Computed values

r²SCAN+rVV10 gives Sr4RhCuZn2 in P-6m2, hexagonal a width of the hyperbolic frequency range of 0.00 eV and a mean interband ε″ (800–2500 nm) of 26.

DFT-r2SCAN gives BaZrGe2O7 in C2, monoclinic a distance to the convex hull of 49 meV atom⁻¹, a cohesive energy E_c of 5.83 eV per atom and a mass per unit volume of 5.05 g/cm³.